{"compound": "an extra Zn atom in amorphous TiB2", "system": "relaxed from the largest voids, mean over sites", "method": "RPBE on r²SCAN geometries", "remark": "not checked against measurements; a learned potential made the glass; the glass settled further at some sites; an estimate, as the glass settled further at some sites", "E_sol (ref. bulk Zn) [eV]": 0.46}
{"compound": "a-InGaZnO (In:Ga:Zn = 2:1:1)", "system": "In atom (with a share of the trapped electrons; neighbours O at 2.20, 2.20, 2.25, 2.29 and 2.37 Å; nearest metal In at 2.78 Å; 3.38 Å from the defect) at interstitial H (charge -1; as a hydroxyl; nearest metals In at 2.4 Å, Ga at 2.5 Å, In at 2.8 Å, In at 2.8 Å and In at 3.2 Å)", "method": "r²SCAN ΔSCF", "remark": "not checked against measurements; a learned potential made the glass; it may ionize in a larger cell; metals trap two of the electrons, and in HSE06 such forms are almost never as stable as charge +1; includes a lasting rearrangement of the glass; without the cell's charged background, about 0.2 eV higher per unit of positive charge", "ΔEB(In 3d) with respect to the pristine-film In average [eV]": -0.72}